Simulation summary

PBEsol+D3 gives LiNaTeO4 (I-4) (remark: doubtful: it relaxed to a cell whose proportions differ from the given one's by over 8%) a theoretical lowest direct bandgap of 3.060 eV. HSE predicts that In2B2AsBi3 (C2) (remark: doubtful) has a theoretical lowest direct bandgap of 0.356 eV. HSE predicts that SnLi2S3 (Imm2) has a theoretical lowest direct bandgap of 2.727 eV. As measured, SnLi2S3 (monoclinic, C2/c) has a band gap of 2.38 eV. r²SCAN predicts that Y2O2Se (P-3m1) (-1% uniaxial strain along [11-20]) has a theoretical lowest direct bandgap of 2.857 eV. SOGGA11-X predicts that PtHfSr2O6 (C2/m) (+3% biaxial strain parallel to (001)) has a theoretical lowest direct bandgap of 5.768 eV. rSCAN gives hexagonal Na3Sb (P63/mmc) (external pressure of 4 GPa) a theoretical lowest direct bandgap of 1.315 eV. Measurements on Na3Sb (α, P63/mmc) at ambient pressure find a band gap of 1.1 eV. r2SCAN+SOC predicts that TiCu3LiSe4 (P-43m) has a theoretical lowest direct bandgap of 1.893 eV. HSE predicts that ordered Mg0.125Cd0.875S0.125Se0.875 (P3m1) ((0001) in-plane biaxial strain of -1.5%, no out-of-plane cell relaxation) has a theoretical lowest direct bandgap of 1.714 eV, an energy relative to the unstrained structure of 4.763 meV/atom and a mean in-plane stress σ∥ (positive = tensile) of -1.853 GPa.